First-principles data

[PBEsol] Nb3Hf2 (space group Fmmm, No. 69), (100) biaxial strain, ε = -0.75%: electronic density of states near the Fermi level (within about 0.2 eV) = 1.482 states/eV per atom, strain energy = 0.786 meV/atom, average in-plane stress (σ_xx + σ_yy)/2 (tensile > 0) = -0.952 GPa
[PBEsol] InAgCs2Cl6 (space group P4/mmm, No. 123): electronic density of states near the Fermi level (within about 0.2 eV) = 0.106 states/eV per atom
[optB86b-vdW] Pb3GeSn2 (space group P3m1), at 4 GPa: electronic density of states near the Fermi level (within about 0.2 eV) = 0.168 states/eV per atom
[RPBE] Al4MoTi (space group Amm2, No. 38), +2% biaxial strain parallel to (010), zero out-of-plane strain: electronic density of states near the Fermi level (within about 0.2 eV) = 0.664 states/eV per atom
[SCAN] Ta2CN (space group P-6m2, No. 187), ε_[0001] = +1.2%, uniaxial: electronic density of states near the Fermi level (within about 0.2 eV) = 0.479 states/eV per atom, ⟨v_F⟩ = 4.142 10⁵ m/s, strain energy = 3.820 meV/atom, uniaxial stress σ (positive in tension) = 9.256 GPa
[LDA (VWN)] ZnSnS2 (space group P4mm, No. 99): electronic density of states near the Fermi level (within about 0.2 eV) = 0.193 states/eV per atom, ⟨v_F⟩ = 4.310 10⁵ m/s
[LDA] WNbTe4 (space group P-6m2, No. 187), ε_[1-100] = +2%, uniaxial: electronic density of states near the Fermi level (within about 0.2 eV) = 0.564 states/eV per atom
[PBE] NiTiSi2 (space group P4/mmm, No. 123), ε_[001] = +1.6%, uniaxial: electronic density of states near the Fermi level (within about 0.2 eV) = 0.510 states/eV per atom, ⟨v_F⟩ = 4.094 10⁵ m/s, strain energy = 1.983 meV/atom, uniaxial stress σ (positive in tension) = 3.014 GPa
[WC] fluorite PrO2, at a pressure of 4 GPa: electronic density of states near the Fermi level (within about 0.2 eV) = 2.421 states/eV per atom, ⟨v_F⟩ = 0.535 10⁵ m/s, near-E_F spin polarization = 100 %, maximum local spin moment = 1.151 μB [experiment: PrO2 (Fm-3m) at ambient pressure: ordered moment 0.6 μB (for Pr, low temperature, approximate value)]
[PW91] NbSSe, atomically thin sheet, +1% in-plane biaxial strain: electronic density of states near the Fermi level (within about 0.2 eV) = 0.976 states/eV per atom, strain energy = 2.636 meV/atom, avg. in-plane σ_2D (tension > 0) = 1.232 N/m
[AM05] ordered MnSe0.25Te0.75 (space group P-6m2, No. 187) (remark: not the ground state): electronic density of states near the Fermi level (within about 0.2 eV) = 0.879 states/eV per atom, near-E_F spin polarization = -26.13 %, maximum local spin moment = 3.603 μB
[r2SCAN] NbCoCu (space group Imma) (remark: doubtful: the cells may be in different spin or electronic states, so their differences needn't come from the stated change): electronic density of states near the Fermi level (within about 0.2 eV) = 0.929 states/eV per atom
[vdW-DF-cx] ScNbMo2 (space group P2/m): electronic density of states near the Fermi level (within about 0.2 eV) = 0.998 states/eV per atom, ⟨v_F⟩ = 4.033 10⁵ m/s
[r2SCAN] VTa4N5 (space group P-6m2, No. 187): electronic density of states near the Fermi level (within about 0.2 eV) = 0.046 states/eV per atom
[PBE] PdIn (space group Pm-3m), at 7.5 GPa: electronic density of states near the Fermi level (within about 0.2 eV) = 0.346 states/eV per atom, ⟨v_F⟩ = 10.47 10⁵ m/s
[rSCAN] CSi7 (space group P-43m, No. 215): electronic density of states near the Fermi level (within about 0.2 eV) = 0.027 states/eV per atom
[PBEsol] δ-WC: electronic density of states near the Fermi level (within about 0.2 eV) = 0.146 states/eV per atom, direction-averaged ω_p = 3.283 eV, Drude ħω_p (ab-plane component) = 3.313 eV, Drude plasma energy ħω_p along the c axis = 3.222 eV, mean ρ_0 × λ over crystal directions = 25.14 10⁻¹⁶ Ω m², ρ_0λ within the basal plane = 23.87 10⁻¹⁶ Ω m²
[LDA] B2 AlRu (space group Pm-3m): electronic density of states near the Fermi level (within about 0.2 eV) = 0.769 states/eV per atom, ⟨v_F⟩ = 5.712 10⁵ m/s
[PBE] VNbTaC2 (space group R3m, No. 160), ε_[0001] = +1.5%, uniaxial: electronic density of states near the Fermi level (within about 0.2 eV) = 0.415 states/eV per atom, strain energy = 3.070 meV/atom, uniaxial stress σ (positive in tension) = 5.301 GPa
[WC] RuBiO3 (space group R3c, No. 161), +3% biaxial strain parallel to (0001), zero out-of-plane strain: electronic density of states near the Fermi level (within about 0.2 eV) = 0.678 states/eV per atom
[PBE] SrScSn2Si2 (space group Amm2), -0.5% biaxial strain in the (001) plane: electronic density of states near the Fermi level (within about 0.2 eV) = 0.435 states/eV per atom
[r2SCAN] L11 PtCu (space group R-3m, No. 166), same cell size and shape as NiPt (remark: doubtful): electronic density of states near the Fermi level (within about 0.2 eV) = 0.365 states/eV per atom
[LDA] NbTiS3Se (space group P3m1, No. 156): electronic density of states near the Fermi level (within about 0.2 eV) = 0.517 states/eV per atom
[r2SCAN] W3V2C2N3 (space group Pm, No. 6), (001) biaxial strain, ε = -3%: electronic density of states near the Fermi level (within about 0.2 eV) = 0.156 states/eV per atom